Computed values

| Crystal | Space group | System | Theory | Remark | Result |
|---|---|---|---|---|---|
| SrMgZnGa2 | I-4m2 | (100) surface, 4.4 Å film | HSE06 | doubtful | near-Fermi-level density of states (DOS, window half-width ≈ 0.2 eV) 0.327 states/eV per atom |
| MgSc<sub>5</sub>Ni<sub>4</sub> | P4/mmm | - | PBEsol | - | near-Fermi-level density of states (DOS, window half-width ≈ 0.2 eV) 0.745 states/eV per atom; G<sub>Hill</sub> 42.46 GPa; Young's modulus E in the Hill approximation 109.6 GPa; second-order elastic constant C<sub>11</sub> 163.0 GPa; second-order elastic constant C<sub>12</sub> 52.84 GPa; second-order elastic constant C<sub>13</sub> 66.07 GPa |